Simulation summary

DFT-r2SCAN predicts that AlNa3O3 (space group C2/m) has an atomic volume of 12.9 A^3/atom.

r2SCAN+rVV10 predicts that CaThZr2Sb2 (space group Pmma) has an atomic volume of 26.8 A^3/atom.